First-principles data

transition-state theory on rev-vdW-DF2//r2SCAN+rVV10 predicts that the reaction [C5H7O2]* + MoCl5 → Cl* + [C5H7O2]MoCl4* at a full inhibitor layer of acetylacetone (enol) (bound by Hacac + OH* → C5H7O2* + H2O; 3.3 per nm²) on amorphous HfO₂ with 6.7×10¹⁴ OH/cm² (1.19 nm² cell, gas at 10 Pa) (remark: not checked against measurements; an electron may have moved between the precursor and the surface; one patch of a glass that a learned potential made; the adsorbed precursor is ionized, so this holds only at about one per cell; with estimated vibrations) has a log k (base 10, k in s⁻¹) for the surface reaction from the adsorbed state at 400 °C of -1.0.